Calculations on palladium bismuth iodide (PdBi₄I₂) in #140 with r2SCAN+rVV10, from the Fermi surface yield a ⟨ħω_p⟩ of 2.97 eV.
With DFT (r2SCAN), we obtain for lithium ruthenium antimonide (LiRu₂Sb) in #225 a net spin moment of 0.00 μ_B/atom.
Calculations on Rb₂I₆BrCl in #1 with r2SCAN+rVV10 yield a net spin moment of 0.00 μ_B/atom.
Calculations on chalcopyrite GaCuSe₂ with DFT (r2SCAN) yield an ion-clamped dielectric constant (r²SCAN) of 9.61. Measurements on GaCuSe2 (I-42d) find an electronic permittivity of 7.3 (298 K, from refractive index squared).
With DFT (r2SCAN), we obtain for potassium copper beryllium chloride (KCuBeCl₄) in #82 a static εr of 5.5.
With DFT (r2SCAN), we obtain for half-Heusler CdLiSb (temperature: 300, grain: 50) a bulk-normalised phonon thermal conductivity κph/κph,bulk at grain size d = 50 nm and T = 300 K (r2SCAN) of 48 %.
Calculations on GaPSe₃ in #148 with a calculation of effective masses (r2SCAN on HSE06+D3's structure, without spin-orbit coupling) yield a hole effective mass in the lightest direction of 0.53 mₑ, an effective hole mass mh* along the direction of largest mass of 4.53 mₑ, a separation ΔE between the top valence band and the next lower band at the hole band edge of 0.50 eV, a minimum interband spacing to the next-higher band over near-edge electron states of 0.06 eV, a smallest separation ΔE_min to the next band for near-edge hole states of 0.36 eV and an energy separation between the CBM and the opposite-spin conduction band edge of 0.00 eV.
Calculations on the Pd-Cu-Sn compound PdCuSn₂ in #164 with DFT (r2SCAN) yield a net spin moment of 0.00 μ_B/atom.
With DFT (r2SCAN), we obtain for cobalt tin germanide (Co₃SnGe₂) in #191 a net spin moment of 0.00 μ_B/atom.
Calculations on thallium tantalum fluoride (TlTaF₆) in #148 with DFT (r2SCAN) yield an electron density-of-states effective mass of 14.10 mₑ, an effective electron mass mn* in the direction of lowest mass of 6.61 mₑ, a m*e along the heaviest axis of 12.28 mₑ, a splitting between the lowest and next conduction bands at the conduction band minimum of 0.15 eV, a m*_DOS,h of 1.67 mₑ and a hole effective mass in the lightest direction of 1.77 mₑ.
Calculations on barium magnesium hydride (Ba₂MgH₆) in #164 with r2SCAN+rVV10 yield a theoretical Eg^dir of 3.52 eV.
Calculations on palladium titanium sulfide (PdTi₃S₆) in #157 with DFT (r2SCAN) yield a formation energy from the elements of -1.34 eV/atom.